First-principles data

Within r²SCAN+rVV10, NiGe(001) on a Pt(100) substrate is found to have a work of separation of 4.06 J/m², a shortest distance across of 2.37 Å and a contact potential of -1.23 eV.

Within r²SCAN+rVV10, CdTe(110) on a CdF2(110) substrate, coincidence cell 2 is found to have a work of separation of 0.452 J/m², a shortest distance across of 2.19 Å and an interface dipole of 1.02 eV.

TbZn(110) on a Cu(110) substrate, coincidence cell 2 was studied in r²SCAN+rVV10, where its work of separation equals 3.19 J/m², its shortest distance across equals 2.49 Å and its contact potential equals -0.853 eV.

Within r²SCAN+rVV10, Cu(111) on lithiophosphate-structured Li3PO4(110) (remark: this method failed a lab check: a work of adhesion's change between two substrates) is found to have a work of separation of 0.480 J/m², a work of adhesion (at most twice the metal's surface energy) of 0.484 J/m² and a contact angle of 138 degrees.

Within r²SCAN+rVV10, P-1 Nb2Se9(001) on F-43m CdS(100) is found to have a work of separation of 0.606 J/m² and a shortest distance across of 2.30 Å.

Au(111) on an YF3(010) substrate was studied in r²SCAN+rVV10 (remark: this method failed a lab check: work of separation), where its work of separation equals 0.382 J/m².

Within r²SCAN+rVV10, Hf3Si2(100) on a rock-salt NbN(100) substrate is found to have a work of separation of 2.86 J/m², a shortest distance across of 2.12 Å and a contact potential of 0.523 eV.

R-3m LiRhO2(10-14) on C2/m Ga2O3(100) was studied in r²SCAN+rVV10, where its work of separation equals 2.51 J/m², its shortest distance across equals 1.98 Å and its interface dipole equals -0.316 eV.

Ta2Se(001) on a HgCdTe2(001) [zincblende (100)] substrate was studied in r²SCAN+rVV10 (remark: this method failed a lab check: work of separation), where its work of separation equals 0.367 J/m².

Within r²SCAN+rVV10, polar orthorhombic ZrO2(100) on a monoclinic HfZrO4(001) [ferroelectric hafnia (100)] substrate is found to have a work of separation of 3.73 J/m², a shortest distance across of 2.13 Å and an interface dipole of -0.138 eV.

Mo5Si3(100) on a ZrGeO4(001) substrate was studied in r²SCAN+rVV10 (remark: this method failed a lab check: work of separation), where its work of separation equals 2.00 J/m².

Au(111) on a MnTe(10-10) substrate, coincidence cell 2 was studied in r²SCAN+rVV10 (remark: this method failed a lab check: work of separation), where its work of separation equals 0.955 J/m².

RbCl(100) on an InSb(100) substrate was studied in r²SCAN+rVV10, where its work of separation equals 0.308 J/m², its shortest distance across equals 2.81 Å and its interface dipole equals -1.08 eV.

Within r²SCAN+rVV10, HoAs(100) on an AlInP2(001) [zincblende (100)] substrate (remark: this method failed a lab check: work of separation) is found to have a work of separation of 1.29 J/m².

Within r²SCAN+rVV10, RbLaO2(0001) on a t-HfO2(101) substrate is found to have a work of separation of 0.250 J/m², a shortest distance across of 3.31 Å and an interface dipole of -0.804 eV.

WB(001) on a Cu(100) substrate, coincidence cell 3 was studied in r²SCAN+rVV10, where its work of separation equals 4.08 J/m², its shortest distance across equals 2.07 Å and its contact potential equals -0.0258 eV.